AgAl2Zr2 (P4/mbm), (100) facet, 6.6 Å thick layer
functional: vdW-DF3-opt2
near-Fermi-level density of states (DOS, window half-width ≈ 0.2 eV): 1.105 states/eV per atom

CoSi2Ta2 (C2/m), (100) facet, 12.6 Å thick layer
functional: HSE06
near-Fermi-level density of states (DOS, window half-width ≈ 0.2 eV): 0.354 states/eV per atom

MnNSiY (P4/nmm)
functional: PBEsol
near-Fermi-level density of states (DOS, window half-width ≈ 0.2 eV): 0.483 states/eV per atom
spin polarisation of the electronic states near the Fermi level: 41.64 %
G_H: 70.52 GPa
aggregate Young's modulus Y (VRH): 184.8 GPa
elastic stiffness constant C11: 200.4 GPa
elastic stiffness constant C12: 143.3 GPa

IrRuSi2Sr (I-4m2), (100) facet, 10.4 Å thick layer
functional: PBEsol
near-Fermi-level density of states (DOS, window half-width ≈ 0.2 eV): 0.555 states/eV per atom

Fe2Ni7 (P-31m), (0001) surface, 18.1 Å film
functional: HSE06
remark: doubtful: the cells may be in different spin or electronic states, so their differences needn't come from the stated change
near-Fermi-level density of states (DOS, window half-width ≈ 0.2 eV): 0.362 states/eV per atom
spin polarisation of the electronic states near the Fermi level: -39.82 %

LaPd4Sn2 (P42/mnm), (001) surface, 8.5 Å film
functional: rev-vdW-DF2
near-Fermi-level density of states (DOS, window half-width ≈ 0.2 eV): 0.709 states/eV per atom

Hf2TiRh3 (P4/mmm)
functional: r2SCAN+SOC
near-Fermi-level density of states (DOS, window half-width ≈ 0.2 eV): 0.908 states/eV per atom

HfTiMo2N4 (C2/m), (010) surface, 5.8 Å film
functional: r2SCAN+rVV10
near-Fermi-level density of states (DOS, window half-width ≈ 0.2 eV): 0.436 states/eV per atom

CaAuInGa (C2/m), (100) surface, 5.2 Å film
functional: BEEF-vdW
near-Fermi-level density of states (DOS, window half-width ≈ 0.2 eV): 0.620 states/eV per atom

BaIn5Y4 (P4/mmm), (110) facet, 5.3 Å thick layer
functional: r2SCAN
remark: doubtful
near-Fermi-level density of states (DOS, window half-width ≈ 0.2 eV): 0.707 states/eV per atom

Ti6CSb2 (Fm-3m), (111) surface, 19.1 Å film
functional: PBEsol
near-Fermi-level density of states (DOS, window half-width ≈ 0.2 eV): 1.057 states/eV per atom

B2Mn3 (P4/mbm), (101) facet, 3.8 Å thick layer
functional: r2SCAN
near-Fermi-level density of states (DOS, window half-width ≈ 0.2 eV): 0.633 states/eV per atom
spin polarisation of the electronic states near the Fermi level: 4.63 %
maximum local spin moment: 3.516 μ_B

SrLa4Te5 (I4/mmm), (100) surface, 4.5 Å film
functional: HSEsol
near-Fermi-level density of states (DOS, window half-width ≈ 0.2 eV): 0.820 states/eV per atom

AuPd2Zn6 (P-62m), (10-10) facet, 12.7 Å thick layer
functional: PBEsol
near-Fermi-level density of states (DOS, window half-width ≈ 0.2 eV): 0.323 states/eV per atom

Al3AuLa3Si2 (P-62m), (10-10) facet, 12.5 Å thick layer
functional: PBEsol
near-Fermi-level density of states (DOS, window half-width ≈ 0.2 eV): 0.481 states/eV per atom

Ca3AuIn3Ge2 (P-62m), (10-10) surface, 6.3 Å film
functional: optB88-vdW
near-Fermi-level density of states (DOS, window half-width ≈ 0.2 eV): 0.827 states/eV per atom

AlCoTi (I4mm), (100) facet, 8.5 Å thick layer
functional: BEEF-vdW
near-Fermi-level density of states (DOS, window half-width ≈ 0.2 eV): 0.973 states/eV per atom

InSY3 (Cmcm), (100) facet, 5.8 Å thick layer
functional: r2SCAN
near-Fermi-level density of states (DOS, window half-width ≈ 0.2 eV): 0.910 states/eV per atom

TiBi2 (Fddd), (100) surface, 5.7 Å film
functional: r2SCAN
near-Fermi-level density of states (DOS, window half-width ≈ 0.2 eV): 0.560 states/eV per atom

Nb2Al3 (C2/m), (100) surface, 10.4 Å film
functional: r2SCAN
near-Fermi-level density of states (DOS, window half-width ≈ 0.2 eV): 0.466 states/eV per atom

Ba6CaMg (I4/mmm), (100) facet, 15.9 Å thick layer
functional: r2SCAN
near-Fermi-level density of states (DOS, window half-width ≈ 0.2 eV): 1.497 states/eV per atom

CuNiTa (P-6m2), (11-20) facet, 6.2 Å thick layer
functional: rMS-RPBEl
near-Fermi-level density of states (DOS, window half-width ≈ 0.2 eV): 1.091 states/eV per atom

AuRu2Sc3 (P4/mmm), (110) facet, 9.2 Å thick layer
functional: r2SCAN
near-Fermi-level density of states (DOS, window half-width ≈ 0.2 eV): 0.647 states/eV per atom

Nb2Ru (P-3m1), (11-20) surface, 4.5 Å film
functional: HSE06
near-Fermi-level density of states (DOS, window half-width ≈ 0.2 eV): 0.852 states/eV per atom